At the DFT (r2SCAN) level, NbW in Pm$\bar{3}$m (under 16 GPa) shows an electronic density of states near the Fermi level (within about 0.2 eV) of 0.506 states/eV per atom and a Fermi velocity averaged over the Fermi surface of 9.257 10⁵ m/s.
At the DFT (PBE) level, N$_2$NbTi in P4/mmm (uniaxial strain ε = -0.5% along [110]) shows an electronic density of states near the Fermi level (within about 0.2 eV) of 0.449 states/eV per atom, a Fermi velocity averaged over the Fermi surface of 8.105 10⁵ m/s, a strain energy per atom of 0.592 meV atom⁻¹ and a σ (uniaxial, tension positive) of -3.167 GPa.
At the DFT (PBEsol) level, ordered Si$_{1.5}$Ge$_{0.5}$C in P3m1 (under 2 GPa) shows an electronic density of states near the Fermi level (within about 0.2 eV) of 0.248 states/eV per atom.
According to DFT (PBE), ordered NbAs$_{0.25}$P$_{0.75}$ in C2 (remark: doubtful) has an electronic density of states near the Fermi level (within about 0.2 eV) of 0.129 states/eV per atom.
At the DFT (PBEsol) level, CoMnNi$_3$Pd$_3$ in P$\bar{4}$m2 (uniaxial strain ε = +2% along [001]) shows an electronic density of states near the Fermi level (within about 0.2 eV) of 1.083 states/eV per atom, a degree of spin polarisation around E$_F$ of -68.24 %, a maximum atom-resolved spin moment of 3.686 μB, a strain energy per atom of 2.408 meV atom⁻¹ and a σ (uniaxial, tension positive) of 3.135 GPa.
According to DFT (PBE), MnV$_3$ in Cmmm has an electronic density of states near the Fermi level (within about 0.2 eV) of 0.985 states/eV per atom and a Fermi velocity averaged over the Fermi surface of 3.624 10⁵ m/s.
At the rev-vdW-DF2 level, Ge7C in Amm2 shows an electronic density of states near the Fermi level (within about 0.2 eV) of 0.130 states/eV per atom.
According to DFT (LDA), MoO$_6$Re in Amm2 has an electronic density of states near the Fermi level (within about 0.2 eV) of 0.184 states/eV per atom.
At the revPBE level, HfRuWN3 in I4mm shows an electronic density of states near the Fermi level (within about 0.2 eV) of 0.490 states/eV per atom.
At the DFT (PBE) level, yttrium monophosphide (YP) in Fm$\bar{3}$m shows an electronic density of states near the Fermi level (within about 0.2 eV) of 0.109 states/eV per atom.
At the rVV10 level, Ag2CuAl in I-4m2 shows an electronic density of states near the Fermi level (within about 0.2 eV) of 0.318 states/eV per atom and a Fermi velocity averaged over the Fermi surface of 10.24 10⁵ m/s.
According to DFT (PBE), Bi$_2$GaTl in P4/mmm (uniaxial strain ε = +0.8% along [100]) has an electronic density of states near the Fermi level (within about 0.2 eV) of 0.471 states/eV per atom, a strain energy per atom of 0.184 meV atom⁻¹ and a σ (uniaxial, tension positive) of 0.060 GPa.
At the rev-vdW-DF2 level, Pt$_3$SSe$_5$ in P3m1 (uniaxial strain ε = -0.5% along [11$\bar{2}$0]) shows an electronic density of states near the Fermi level (within about 0.2 eV) of 0.163 states/eV per atom, a strain energy per atom of 0.164 meV atom⁻¹ and a σ (uniaxial, tension positive) of -0.595 GPa.
According to DFT (PBE), Hf$_2$SSe$_2$Te in P3m1 (+2.25% [11$\bar{2}$0]/[0001] shear strain) (remark: doubtful) has an electronic density of states near the Fermi level (within about 0.2 eV) of 0.142 states/eV per atom.
According to DFT (LDA), Ni$_5$Pd$_3$ in Pm has an electronic density of states near the Fermi level (within about 0.2 eV) of 2.017 states/eV per atom, a degree of spin polarisation around E$_F$ of -77.50 % and a maximum atom-resolved spin moment of 0.721 μB.
According to DFT (PBE), Cd$_2$MgTe$_5$Zn$_2$ in C2/m has an electronic density of states near the Fermi level (within about 0.2 eV) of 0.398 states/eV per atom.
At the DFT (PBEsol) level, BiCdLi in P4/nmm shows an electronic density of states near the Fermi level (within about 0.2 eV) of 0.353 states/eV per atom, a shear modulus (VRH average) of 15.72 GPa, a polycrystalline Young's modulus (Hill) of 41.78 GPa, a stiffness matrix element C11 of 65.32 GPa, a stiffness matrix element C12 of 43.45 GPa and a stiffness matrix element C13 of 28.72 GPa.
According to DFT (PBEsol), AuBi$_3$ in P4/mmm has an electronic density of states near the Fermi level (within about 0.2 eV) of 0.473 states/eV per atom.
At the DFT (PBE) level, C15 Bi$_2$Rb (remark: doubtful) shows an electronic density of states near the Fermi level (within about 0.2 eV) of 0.654 states/eV per atom.
According to DFT (PBEsol), GdPb$_2$Pt$_2$Y in R3m has an electronic density of states near the Fermi level (within about 0.2 eV) of 1.094 states/eV per atom, a degree of spin polarisation around E$_F$ of -11.54 % and a maximum atom-resolved spin moment of 6.853 μB.
According to rSCAN, TiAl in P4/nmm (-1.5% uniaxial strain along [100], other dimensions held) has an electronic density of states near the Fermi level (within about 0.2 eV) of 0.881 states/eV per atom, a strain energy per atom of 2.660 meV atom⁻¹ and a σ (uniaxial, tension positive) of -3.455 GPa.
At the DFT (PBEsol) level, Sc2AlBi3 in P-6m2 shows an electronic density of states near the Fermi level (within about 0.2 eV) of 0.403 states/eV per atom.
According to DFT (PBE), AsInNi$_6$ in P4/mmm (-1% (001) biaxial strain) (remark: doubtful) has an electronic density of states near the Fermi level (within about 0.2 eV) of 0.623 states/eV per atom.
According to DFT (r2SCAN), CoFeNiPd in Pmmm has an electronic density of states near the Fermi level (within about 0.2 eV) of 0.451 states/eV per atom, a degree of spin polarisation around E$_F$ of -39.80 % and a maximum atom-resolved spin moment of 3.122 μB.